Computed values

compound  case  theory  remark  result
gaseous SnH3(SiH3)  name: trihydrido(silyl)tin  binary-encounter-Bethe (BEB) theory on G0W0 levels//ωB97X-D3(BJ)  not checked against measurements  rate coefficient for ionization by electron impact (Maxwell–Boltzmann distribution, k_BT_e = 2 eV) 3.1e-16 m³/s; rate coefficient for ionization by electron impact (Maxwell–Boltzmann distribution, k_BT_e = 3 eV) 2.7e-15 m³/s; rate coefficient for ionization by electron impact (Maxwell–Boltzmann distribution, k_BT_e = 5 eV) 1.8e-14 m³/s; rate coefficient for ionization by electron impact (Maxwell–Boltzmann distribution, k_BT_e = 10 eV) 8.5e-14 m³/s
gaseous InMe3(NMe3)  name: trimethyl(trimethylamine)indium  binary-encounter-Bethe (BEB) theory on G0W0 levels//ωB97X-D3(BJ)  not checked against measurements  rate coefficient for ionization by electron impact (Maxwell–Boltzmann distribution, k_BT_e = 2 eV) 8.6e-16 m³/s; rate coefficient for ionization by electron impact (Maxwell–Boltzmann distribution, k_BT_e = 3 eV) 6.1e-15 m³/s; rate coefficient for ionization by electron impact (Maxwell–Boltzmann distribution, k_BT_e = 5 eV) 3.7e-14 m³/s; rate coefficient for ionization by electron impact (Maxwell–Boltzmann distribution, k_BT_e = 10 eV) 1.9e-13 m³/s
gaseous PCl2(SH)  name: dichloro(sulfanyl)phosphine  binary-encounter-Bethe (BEB) theory on G0W0 levels//ωB97X-D3(BJ)  not checked against measurements  rate coefficient for ionization by electron impact (Maxwell–Boltzmann distribution, k_BT_e = 2 eV) 3.8e-16 m³/s; rate coefficient for ionization by electron impact (Maxwell–Boltzmann distribution, k_BT_e = 3 eV) 3.2e-15 m³/s; rate coefficient for ionization by electron impact (Maxwell–Boltzmann distribution, k_BT_e = 5 eV) 2.1e-14 m³/s; rate coefficient for ionization by electron impact (Maxwell–Boltzmann distribution, k_BT_e = 10 eV) 1.1e-13 m³/s
gaseous Se(SiH3)Cl  name: chloro(silyl)selenium  binary-encounter-Bethe (BEB) theory on G0W0 levels//ωB97X-D3(BJ)  not checked against measurements  rate coefficient for ionization by electron impact (Maxwell–Boltzmann distribution, k_BT_e = 2 eV) 4.2e-16 m³/s; rate coefficient for ionization by electron impact (Maxwell–Boltzmann distribution, k_BT_e = 3 eV) 3.3e-15 m³/s; rate coefficient for ionization by electron impact (Maxwell–Boltzmann distribution, k_BT_e = 5 eV) 2e-14 m³/s; rate coefficient for ionization by electron impact (Maxwell–Boltzmann distribution, k_BT_e = 10 eV) 9.9e-14 m³/s
gaseous SnMe3(Me-amd)  name: (N,N'-dimethylacetamidinato)trimethyltin  binary-encounter-Bethe (BEB) theory on G0W0 levels//ωB97X-D3(BJ)  not checked against measurements  rate coefficient for ionization by electron impact (Maxwell–Boltzmann distribution, k_BT_e = 2 eV) 1.1e-15 m³/s; rate coefficient for ionization by electron impact (Maxwell–Boltzmann distribution, k_BT_e = 3 eV) 7.5e-15 m³/s; rate coefficient for ionization by electron impact (Maxwell–Boltzmann distribution, k_BT_e = 5 eV) 4.5e-14 m³/s; rate coefficient for ionization by electron impact (Maxwell–Boltzmann distribution, k_BT_e = 10 eV) 2.2e-13 m³/s
gaseous IrCl(CO)2  name: dicarbonylchloroiridium  binary-encounter-Bethe (BEB) theory on G0W0 levels//ωB97X-D3(BJ)  not checked against measurements  rate coefficient for ionization by electron impact (Maxwell–Boltzmann distribution, k_BT_e = 2 eV) 4e-16 m³/s; rate coefficient for ionization by electron impact (Maxwell–Boltzmann distribution, k_BT_e = 3 eV) 3.2e-15 m³/s; rate coefficient for ionization by electron impact (Maxwell–Boltzmann distribution, k_BT_e = 5 eV) 2e-14 m³/s; rate coefficient for ionization by electron impact (Maxwell–Boltzmann distribution, k_BT_e = 10 eV) 1e-13 m³/s
gaseous GaMe3(OMe2)  name: (dimethyl ether)trimethylgallium  binary-encounter-Bethe (BEB) theory on G0W0 levels//ωB97X-D3(BJ)  not checked against measurements  rate coefficient for ionization by electron impact (Maxwell–Boltzmann distribution, k_BT_e = 2 eV) 5.4e-16 m³/s; rate coefficient for ionization by electron impact (Maxwell–Boltzmann distribution, k_BT_e = 3 eV) 4.3e-15 m³/s; rate coefficient for ionization by electron impact (Maxwell–Boltzmann distribution, k_BT_e = 5 eV) 2.8e-14 m³/s; rate coefficient for ionization by electron impact (Maxwell–Boltzmann distribution, k_BT_e = 10 eV) 1.5e-13 m³/s
gaseous BaH2  name: barium dihydride  binary-encounter-Bethe (BEB) theory on G0W0 levels//ωB97X-D3(BJ)  not checked against measurements; too low, as an outer core shell is left out  rate coefficient for ionization by electron impact (Maxwell–Boltzmann distribution, k_BT_e = 2 eV) 2.5e-15 m³/s; rate coefficient for ionization by electron impact (Maxwell–Boltzmann distribution, k_BT_e = 3 eV) 1.1e-14 m³/s; rate coefficient for ionization by electron impact (Maxwell–Boltzmann distribution, k_BT_e = 5 eV) 3.9e-14 m³/s; rate coefficient for ionization by electron impact (Maxwell–Boltzmann distribution, k_BT_e = 10 eV) 1.1e-13 m³/s
gaseous TaCl4(NC4H8)  name: tetrachloro(pyrrolidino)tantalum  binary-encounter-Bethe (BEB) theory on G0W0 levels//ωB97X-D3(BJ)  not checked against measurements  rate coefficient for ionization by electron impact (Maxwell–Boltzmann distribution, k_BT_e = 2 eV) 6.4e-16 m³/s; rate coefficient for ionization by electron impact (Maxwell–Boltzmann distribution, k_BT_e = 3 eV) 5.9e-15 m³/s; rate coefficient for ionization by electron impact (Maxwell–Boltzmann distribution, k_BT_e = 5 eV) 4.1e-14 m³/s; rate coefficient for ionization by electron impact (Maxwell–Boltzmann distribution, k_BT_e = 10 eV) 2.2e-13 m³/s
gaseous Rh(MeCp)2  name: bis(methylcyclopentadienyl)rhodium  binary-encounter-Bethe (BEB) theory on G0W0 levels//ωB97X-D3(BJ)  not checked against measurements  rate coefficient for ionization by electron impact (Maxwell–Boltzmann distribution, k_BT_e = 2 eV) 3.4e-15 m³/s; rate coefficient for ionization by electron impact (Maxwell–Boltzmann distribution, k_BT_e = 3 eV) 1.6e-14 m³/s; rate coefficient for ionization by electron impact (Maxwell–Boltzmann distribution, k_BT_e = 5 eV) 7.4e-14 m³/s; rate coefficient for ionization by electron impact (Maxwell–Boltzmann distribution, k_BT_e = 10 eV) 3.1e-13 m³/s
gaseous CuCl(C2Me2)  name: (2-butyne)chlorocopper  binary-encounter-Bethe (BEB) theory on G0W0 levels//ωB97X-D3(BJ)  not checked against measurements  rate coefficient for ionization by electron impact (Maxwell–Boltzmann distribution, k_BT_e = 2 eV) 4.2e-16 m³/s; rate coefficient for ionization by electron impact (Maxwell–Boltzmann distribution, k_BT_e = 3 eV) 3.1e-15 m³/s; rate coefficient for ionization by electron impact (Maxwell–Boltzmann distribution, k_BT_e = 5 eV) 1.9e-14 m³/s; rate coefficient for ionization by electron impact (Maxwell–Boltzmann distribution, k_BT_e = 10 eV) 1e-13 m³/s
gaseous NbF5(NCMe)  name: (acetonitrile)pentafluoroniobium  binary-encounter-Bethe (BEB) theory on Hartree-Fock orbitals with an ωB97M-V threshold  not checked against measurements; its ionization threshold is unsure  rate coefficient for ionization by electron impact (Maxwell–Boltzmann distribution, k_BT_e = 2 eV) 2.6e-17 m³/s; rate coefficient for ionization by electron impact (Maxwell–Boltzmann distribution, k_BT_e = 3 eV) 4.8e-16 m³/s; rate coefficient for ionization by electron impact (Maxwell–Boltzmann distribution, k_BT_e = 5 eV) 6e-15 m³/s; rate coefficient for ionization by electron impact (Maxwell–Boltzmann distribution, k_BT_e = 10 eV) 5.2e-14 m³/s
gaseous RuF2(CO)  name: carbonyldifluororuthenium  binary-encounter-Bethe (BEB) theory on G0W0 levels//ωB97X-D3(BJ)  not checked against measurements  rate coefficient for ionization by electron impact (Maxwell–Boltzmann distribution, k_BT_e = 2 eV) 1.4e-16 m³/s; rate coefficient for ionization by electron impact (Maxwell–Boltzmann distribution, k_BT_e = 3 eV) 1.4e-15 m³/s; rate coefficient for ionization by electron impact (Maxwell–Boltzmann distribution, k_BT_e = 5 eV) 1e-14 m³/s; rate coefficient for ionization by electron impact (Maxwell–Boltzmann distribution, k_BT_e = 10 eV) 6e-14 m³/s
gaseous Ru(Me-amd)  name: (N,N'-dimethylacetamidinato)ruthenium  binary-encounter-Bethe (BEB) theory on Hartree-Fock orbitals with an ωB97M-V threshold  not checked against measurements; its ionization threshold is unsure; a ground state's spin is unsure  rate coefficient for ionization by electron impact (Maxwell–Boltzmann distribution, k_BT_e = 2 eV) 1.5e-15 m³/s; rate coefficient for ionization by electron impact (Maxwell–Boltzmann distribution, k_BT_e = 3 eV) 7.8e-15 m³/s
gaseous HfO  name: hafnium monoxide  binary-encounter-Bethe (BEB) theory on G0W0 levels//ωB97X-D3(BJ)  not checked against measurements  rate coefficient for ionization by electron impact (Maxwell–Boltzmann distribution, k_BT_e = 2 eV) 9.1e-16 m³/s; rate coefficient for ionization by electron impact (Maxwell–Boltzmann distribution, k_BT_e = 3 eV) 4.7e-15 m³/s; rate coefficient for ionization by electron impact (Maxwell–Boltzmann distribution, k_BT_e = 5 eV) 2e-14 m³/s; rate coefficient for ionization by electron impact (Maxwell–Boltzmann distribution, k_BT_e = 10 eV) 7.3e-14 m³/s
gaseous PH(OH)  name: hydrido(hydroxo)phosphorus  binary-encounter-Bethe (BEB) theory on G0W0 levels//ωB97X-D3(BJ)  not checked against measurements  rate coefficient for ionization by electron impact (Maxwell–Boltzmann distribution, k_BT_e = 2 eV) 2.5e-16 m³/s; rate coefficient for ionization by electron impact (Maxwell–Boltzmann distribution, k_BT_e = 3 eV) 1.7e-15 m³/s; rate coefficient for ionization by electron impact (Maxwell–Boltzmann distribution, k_BT_e = 5 eV) 9.5e-15 m³/s; rate coefficient for ionization by electron impact (Maxwell–Boltzmann distribution, k_BT_e = 10 eV) 4.5e-14 m³/s